Simulation summary

With r2SCAN+rVV10, we obtain for O-substituted β-Si<sub>3</sub>N<sub>4</sub>(10-10) (initially bare, 2 N → 3 O per site, 6.0 sites/nm²) (1.32 nm² supercell) (remark: from a provisional projection; the slab may be too thin) an ICOHP_avg,before of retained Si–N back bonds for surface Si that ends up bonded to 1 added O of -7.85 eV and a mean ICOHP per intact Si–N back bond in the modified surface, surface Si carrying 1 added O of -8.24 eV.